First-principles data

Formula	Space group	Case	Method	net spin moment [μ_B/atom]
FeTaF6	Fm-3m	-1% uniaxial strain along [001]	r2SCAN+rVV10	0.38